compound, space group, system, method, remark, theoretical band gap [eV], expt.
HfSi₅C₆, "R3, No. 146", -3% biaxial strain in the (0001) plane, DSH, -, 2.49, -
In₂GaAsSb₂, "P4̄m2, No. 115", at 6 GPa, HISS, -, 1.01, -
aluminum telluride, "Cc, No. 9", at 1.5 GPa, TPSSh, -, 2.05, Al2Te3 (phase not stated) at ambient pressure: band gap 2.5 eV
LuAgZn2, Fm-3m, -, HSE06 hybrid DFT, -, 0.00, -
TiMoGe4, C2/m, -, HSE06 hybrid DFT, -, 0.00, -
SrZrSi₂O₇, "C2, No. 5", +2% biaxial strain in the (001) plane, HSEsol, -, 6.19, -
LiCa₂AgBr₆, "R3, No. 146", +1.5% uniaxial strain along [1-100], DFT-LDA, -, 2.93, -
AlScN₂, "C2/m, No. 12", -, HISS, -, 2.52, -
alpha-Ga2O3, R-3c, -2.4% biaxial strain in the (10-10) plane, DFT (PBEsol), -, 2.90, "unstrained Ga2O3 (α, corundum, R-3c): band gap 5.1 eV"
SnSi₄, "C2/m, No. 12", on the lattice of GeSi4, DFT-LDA, -, 0.00, -
GaAlO₂, "R3̄m, No. 166", -, r2SCAN+D4, -, 0.00, -
Sc3GaN4, Cmmm, -, DFT (PBEsol), -, 0.41, -
Ti₂Ge, "P6̄2m, No. 189", -, HSE06 hybrid DFT, -, 0.00, -
CuGaI4, I-4, -, PBEsol+D3(BJ), doubtful: it relaxed to a cell whose proportions differ from the given one's by over 8%, 1.33, -
NbAg₂, "P6/mmm, No. 191", at 12 GPa, PBEsol+DMFT, -, 0.00, -
BaCd₃O₄, "Cmmm, No. 65", -, r2SCAN+rVV10, doubtful: the gap is so narrow that the bands may be crossed or inverted, 0.14, -